{"formula": "CsAuZnTe2", "sg": "#67", "xc": "mTASK", "direction-averaged hole mass m_h (harmonic mean) [m_0]": 0.620}
{"formula": "L12 Cu3Ag", "sg": "#221", "xc": "EAM (force field)", "longitudinal wave velocity of the polycrystalline aggregate [km/s]": 3.827, "v_t (polycrystal) [km/s]": 1.481, "Θ_D (elastic) [K]": 209.7}